First-principles data

α-cristobalite SiO$_2$(101) surface with 4.9 single silanol groups per nm², band of the skeletal bend at N bonded to two C, Hf and N (mixed with the skeletal bend at Hf bonded to two Cl, two N and two O; 2 modes per cell) at the reacting site after the step O-HfCl3* + Me2NNH2 → O-HfCl2(NHNMe2)* + HCl (earlier: HfCl4 binds at O-H and loses Cl as HCl), 1.6 nm² supercell
functional: r2SCAN+rVV10
remark: not checked against measurements; the product may have lower forms
absolute IR intensity A per cell (E-field perpendicular to the surface): 11 km/mol